When Mg3Sb2P4 (space group P-43m) (+3.6% biaxial strain in the (001) plane) is calculated with r2SCAN, the lowest q = 0 optical phonon frequency ν_opt (minus sign if imaginary) is 49.11 1/cm.

When CsPbF3 (space group Pm-3m) (on the lattice of CsCaF3) is calculated with PBEsol, the lowest q = 0 optical phonon frequency ν_opt (minus sign if imaginary) is -157.8 1/cm.